DFT results

transition-state theory on optB88-vdW//r²SCAN+rVV10 gives the reaction [C2H2N3]* + HfCp(NMe2)3 → NMe2* + [C2H2N3]Hf(C5H5)(NMe2)2 (HfCp(NMe2)3 = (cyclopentadienyl)tris(dimethylamido)hafnium) at a full inhibitor layer of 1,2,4-triazole (bound by triazole + OH* → C2H2N3* + H2O; 3.4 per nm²), less one molecule per cell, on OH-terminated amorphous SiO2 (4.1 OH nm⁻²) (cell footprint 1.45 nm², gas pressure set to 10 Pa) (remark: not checked against measurements; a higher saddle may lie on the way; an unconfirmed saddle; one patch of a glass that a learned potential made; the slab has a lower form; with estimated vibrations) a log10 of the surface reaction rate constant relative to the adsorbed state, k in s⁻¹, T = 250 °C of 4.9.